Computed values

With DFT (PBEsol), we obtain for randomly placed S atoms on Cu sites in Cu (Fm-3m) (12.0 per 100 lattice sites) a typical d_NN(S–S) of 3.09 Å, a typical interatomic distance from sulfur to the closest copper atom of 2.31 Å and a typical d_NN(Cu–Cu) of 2.49 Å.